La2IrCu3Sn4 (P-4m2, no. 115) was studied in r²SCAN, where its bare conduction-electron plasma energy Ep equals 4.07 eV, its minimum Drude plasma frequency over polarization directions equals 3.30 eV, its energy of the lowest-lying plasmon equals 13.33 eV, its localized surface plasmon resonance quality factor −ε1/ε2 at 633 nm equals 0.22, its absorptance averaged over the solar spectrum in the opaque limit equals 41 % and its visible light transmission (VLT) through a 10 nm film equals 30 %.

Tl3Ba2PaS6 (C2/m) was studied in r2SCAN+rVV10, where its electron density-of-states effective mass equals 16 m_e, its conduction band effective density of states Nc at 300 K equals 1.6e+21 cm^-3, its gap to the next-higher conduction band equals 0.03 eV, its hole mass equals 0.73 m_e, its mh* (DOS) equals 1.0 m_e and its NV (300 K) equals 2.5e+19 cm^-3.

Gd2CoGa8 (P4/mmm, no. 123) was studied in r²SCAN, where its EFG tensor eigenvalue Vzz for Gd equals -0.33 ×10²¹ V/m², its Gd-site field-gradient asymmetry parameter equals 0.98, its unsigned quadrupole coupling constant (QCC) of Gd equals 10.3 MHz, its highest nuclear quadrupole resonance frequency of gadolinium equals 5.89 MHz, its EFG tensor eigenvalue Vzz for Co equals -0.99 ×10²¹ V/m² and its Co-site field-gradient asymmetry parameter equals 0.30.

Within r²SCAN, UCoSn (P-62m) is found to have a K0 of 108 GPa.